The reaction In(CH3CN)* + 3 F* → In vacancy + InF3(CH3CN)(g) at a top In atom (originally bonded to 6 F) on (01-12) InF3 surface (surface unit cell of 1.17 nm²) was studied in ωB97M-V//r2SCAN+rVV10 (remark: not checked against measurements), where its E_des of the etch product equals 4.55 eV.
A Fe_{Si} center in Ti5Si3 (P63/mcm) (rich limits from the elemental reference phases or the onset of spontaneous vacancy formation, neglecting secondary compound phases) was studied in optB86b-vdW on r2SCAN geometries (remark: not checked against measurements), where its dissolution energy of Fe from bulk Fe (Ti-rich) equals 0.13 eV and its dissolution energy of Fe from bulk Fe (Si-rich) equals 2.20 eV.
Within HSE06, an O atom (bonded to 1 H at 0.97 Å, 1 Si at 1.69 Å and 1 Zr at 2.21 Å; bonded to the added H; 0.6 Å into the amorphous SiO2 from the SiO2/Hf0.5Zr0.5O2 interface nearest the channel's lower face) at interstitial H (charge +1; 1.2 Å into the amorphous SiO2 from the SiO2/Hf0.5Zr0.5O2 interface nearest the channel's lower face) in a stack of Hf0.5Zr0.5O2/SiO2 on Si(001) (remark: one small model of the interface) is found to have a q_IAO(O) in the ground state of -0.77 e.
WF6 adsorbed on GaAs(110), with one OH on each top Ga and one H on each top As (coverage 0.74 per nm², intact) was studied in RPBE-D3//r2SCAN+rVV10 (remark: not checked against measurements; the surface is metastable, as it has a lower form; at best metastable, as a reacted form is lower in r2SCAN+rVV10), where its binding energy to the surface (negative if bound) equals -0.60 eV.
the reaction 0.3617 W(s) + H2O(g) → 0.02128 W17O47(s) + H2(g) was studied in optB88-vdW//rev-vdW-DF2 (remark: not checked against measurements), where its ZPE-uncorrected reaction energy (electronic energies only) equals -0.85 eV, its ΔG at 200 °C with each gas at 1 bar equals -0.83 eV, its ΔG at 300 °C with each gas at 1 bar equals -0.79 eV and its ΔG at 400 °C with each gas at 1 bar equals -0.76 eV.
Within r2SCAN on HSE06 geometries, Hf on Si's site next to interstitial O in β-Si3N4 (P63/m) (charge -1, spin 1/2, about C1 symmetry, nucleus: N with 2 Si at 1.68 to 1.69 Å and 1 Hf at 2.02 Å, 2.63 Å from the atom with the most spin) (remark: this charge is never the stable one; in a test radical the isotropic part was over 25% off the all-electron value) is found to have an isotropic ¹⁴N hfcc of 0.96 MHz and a dipolar hyperfine coupling T of ¹⁴N (A∥ = A_iso + 2T) of 0.73 MHz.
(Mg, Hf)-codoped w-GaN with Mg on 8.33% and Hf on 8.33% of cation sites (film orientation (0001), biaxial strain 0%, one Ga40Mg4Hf4N48 SQS, switching path: uniform, via layered hexagonal) was studied in LDA (remark: not checked against measurements), where its ferroelectric switching energy barrier equals 437.2 meV per formula unit, its energy of the polarization-reversed state with respect to the starting state, for a fixed dopant arrangement equals 3.3 meV per formula unit and its spontaneous polarization Ps (half the switched charge along c) equals 128.9 μC/cm².
Within ωB97M-V//ωB97X-D3(BJ), the reaction of SiF(OH)3 with H2O to form Si(OH)4 and HF in the gas phase is found to have an Eckart tunneling coefficient of the highest-lying transition state at 100 °C of 1.2, an Eckart tunneling coefficient of the highest-lying transition state at 200 °C of 1.1, an Eckart tunneling coefficient of the highest-lying transition state at 300 °C of 1.1 and an Eckart tunneling coefficient of the highest-lying transition state at 400 °C of 1.
gaseous TeCl3 (name: tellurium trichloride) was studied in binary-encounter-Bethe (BEB) theory on G0W0 levels//ωB97X-D3(BJ) (remark: not checked against measurements), where its electron-impact ionization rate constant (Maxwellian EEDF, Te = 2 eV) equals 4.1e-16 m³/s, its electron-impact ionization rate constant (Maxwellian EEDF, Te = 3 eV) equals 3.5e-15 m³/s, its electron-impact ionization rate constant (Maxwellian EEDF, Te = 5 eV) equals 2.3e-14 m³/s and its electron-impact ionization rate constant (Maxwellian EEDF, Te = 10 eV) equals 1.2e-13 m³/s.
Within PBEsol, Ge at the Σ5 (001) twist grain boundary in fcc Cu (one solute atom per 0.64 nm²) (remark: only its sign in r2SCAN was checked against measurements) is found to have a Rice-Wang ΔW_sep per solute, most favorable free-surface site on either side of the fracture (< 0 embrittling) of -0.41 eV.
an excess fluorine atom in a-Ru72B28 (in one cell, at the highest saddle of the easiest endless path, with nearby atoms Ru 2.05, B 2.18, Ru 2.23, Ru 2.26, Ru 2.27, Ru 2.48 Å away, without zero-point energy) was studied in r2SCAN (remark: not checked against measurements; a site's energy may be too low, if the glass itself settled; a most stable site has a host atom moved to another place, and a lower one may have been missed; for H in metallic glasses such barriers are mostly above the measured ones; a learned potential made the glass), where its diffusion activation energy equals 2.36 eV.
Al-on-Ga substitutional defect near the amorphous Al2O3/amorphous InGaZnO4 heterointerface (site in the amorphous InGaZnO4 film, 0.4 Å off interface 1, CN = 4 (O)) was studied in HSE06 (remark: one site in one model; shallow levels aren't counted), where its Fermi-level-independent charge state in the band gap of amorphous InGaZnO4 equals 0.00 e.